{"compound": "K4Mg3H10", "space_group": "I4/mmm", "method": "r²SCAN + spin-orbit coupling", "spin-orbit-induced spin splitting in the valence band [meV]": 0.00, "VB spin-splitting coefficient α [eV Å]": 0.00, "conduction-band spin splitting [meV]": 0.00, "spin-splitting parameter α of the conduction band [eV Å]": 0.00}